Simulation summary

According to r2SCAN, Ba1 O8 Pb1 Sc4 [Pm] has an average distance from the Sc site to its 4 nearest neighbors of 1.986 angstrom.